Simulation summary

PBEsol gives RhCo3 in P4/mmm (remark: doubtful) a density of states N(E) averaged over approximately E_F ± 0.2 eV of 1.362 states/eV per atom.

PBEsol gives the (10-11) face of Zr6Mn7 in R-3m (12.5 Å film) a density of states N(E) averaged over approximately E_F ± 0.2 eV of 1.263 states/eV per atom.